Calculated properties

CdUO4 [R-3m] by r2SCAN => electron Frohlich coupling 3.62, electron polaron binding 251 meV, hole Frohlich coupling 2.16, hole polaron binding 146 meV, hole polaron mass 2.6 m_e, mean longitudinal polar phonon 65 meV
FeNbTe3 [P2_1/m, #11], at 300 K by r2SCAN+rVV10 => median speed (heat carriers along the best direction) 1.4 km/s, median lifetime (heat carriers along the best direction) 16 ps
Dy2Tc2O7 [Fd-3m, #227] by r2SCAN (remark: without LO-TO splitting) => highest zone-center phonon 747 cm-1
RbH5P2O8 [C2/c, #15], electron carriers by HSE06 + spin-orbit coupling => Seebeck coefficient at 300 K (doping 1e+18 per cm³) -407 μV/K, Seebeck coefficient at 300 K (doping 1e+19 per cm³) -216 μV/K, Seebeck coefficient at 300 K (doping 1e+20 per cm³) -70 μV/K